[TASK on r2SCAN geometries] SiC (space group F-43m), antiphase boundary on (110), after sliding sideways from the ideal structure, repeated every 30 Å (remark: not checked against measurements): calculated Eg without the fault = 1.994 eV
[HSE06 on r2SCAN geometries] InP (space group F-43m, no. 216), APB on (110), with in-plane displacement from the ideal configuration, biaxial strain ε∥ = +2%, fault repeat distance 29 Å (remark: not checked against measurements): calculated Eg without the fault = 1.033 eV